Simulation summary

crystal; symmetry; method; result
tetragonal Al₂As₄MgSn; I-42m; r²SCAN+rVV10; max. principal κ_L (300 K, BTE, r2SCAN) 21.11 W/m·K
monoclinic CaGeSe₂; Pm; r²SCAN+rVV10; volume 25.1 Å³ per atom
orthorhombic La₂O₅Ti (210); Pnma; r2SCAN; IP 6.10 eV
Sr4InO5; I4; r²SCAN+rVV10; volume 16.6 Å³ per atom